Computed values

Crystal; Symmetry; System; Functional; Remark; Result
InxAl1−xAs (x = 0.4375)–GaAs1−xSbx (x = 0.9375) heterointerface on InP(001); -; -; HSE06+SOC; -; "electron barrier from the first layer into the second 0.275 eV; hole barrier from the first layer into the second -1.11 eV; calculated first layer's gap 1.53 eV; calculated second layer's gap 0.688 eV"
cubic LiBr(100)/cubic Cu3TaS4(100) junction; -; -; r2SCAN+rVV10; -; shortest distance across 2.45 Å
SrCuAlSi2S7; P31; (0001) surface; DFT-r2SCAN; may be polar; surface energy 0.6 J/m²
amorphous Ga2O3 on 4H-SiC; -; -; DFT-r2SCAN; a learned potential made the glass; "insulator density 4.99 g/cm³; insulator's optical permittivity 3.40"
Ti9Re7Ni2; Cmmm; -; DFT-r2SCAN; -; volume 15 Å³ per atom
tetragonal NbAs(101)/β-Li3Sb(110) junction, coincidence cell 3; -; -; r2SCAN+rVV10; -; "shortest distance across 2.44 Å; interface dipole 0.710 eV"
hexagonal Ru(0001)/tetragonal SnO2(100) junction, coincidence cell 2; -; -; r2SCAN+rVV10; this method failed a lab check: work of separation; work of separation 2.17 J/m²
orthorhombic CaTiO3(001)/mullite-type Bi2Al4O9(010) junction; -; -; r2SCAN+rVV10; -; "work of separation 0.446 J/m²; shortest distance across 2.40 Å; interface dipole 0.525 eV"